First-principles data

Calculations on bromine-doped 2H-MoS₂ (P63/mmc) at a doping concentration of 2.3×10²¹ cm⁻³ (6.25% of S sites) (ordered uncharged dopants in a bulk layered crystal, r2SCAN+rVV10-optimized lattice of the undoped material, spin-orbit effects ignored) with HSE06 on r²SCAN+rVV10 geometries (remark: this method missed its lab check) yield a calculated host band gap change from the same number of free electrons alone (jellium countercharge, no dopant atoms) of -0.022 eV, an electron optical effective mass (undoped host, same electron concentration, jellium background) of 0.768 m_e and an unscreened plasma frequency of the undoped host with the same number of electrons in a jellium background of 2.03 eV.
With LAK on r²SCAN geometries, we obtain for SiGe (F-43m) with In replacing 1.56% of the Ge atoms (3.7×10²⁰ cm⁻³) (non-SOC calculation, ordered alloy host at its undoped r2SCAN lattice constants, periodic neutral impurity array) (remark: the same calculation in HSE06 missed its lab check) a calculated carrier-induced bandgap shift at matched hole density (undoped host, uniform neutralising background) of 0.007 eV, a hole optical effective mass (undoped host, same hole concentration, jellium background) of 0.314 m_e and an unscreened plasma energy of the pristine host with as many holes and a uniform compensating background charge of 1.27 eV.
With TASK on r²SCAN geometries, we obtain for bulk Si (Fd-3m) containing Ga_Si defects at a site fraction of 0.781% (3.9×10²⁰ cm⁻³) (neutral dopants arranged periodically, fixed undoped r2SCAN cell, without spin-orbit interaction) (remark: the same calculation in HSE06 missed its lab check) a calculated carrier-induced bandgap shift at matched hole density (undoped host, uniform neutralising background) of 0.009 eV, a hole optical effective mass (undoped host, same hole concentration, jellium background) of 0.314 m_e and an unscreened plasma energy of the pristine host with as many holes and a uniform compensating background charge of 1.30 eV.
Calculations on In-doped Si₃Ge (P-4m2, 1.5×10²¹ cm⁻³, 12.5% of Ge sites substituted) (non-SOC calculation, ordered alloy host at its undoped r2SCAN lattice constants, periodic neutral impurity array) with LAK on r²SCAN geometries (remark: the same calculation in HSE06 missed its lab check) yield a calculated carrier-induced bandgap shift at matched hole density (undoped host, uniform neutralising background) of 0.030 eV, a hole optical effective mass (undoped host, same hole concentration, jellium background) of 0.391 m_e and an unscreened plasma energy of the pristine host with as many holes and a uniform compensating background charge of 2.31 eV.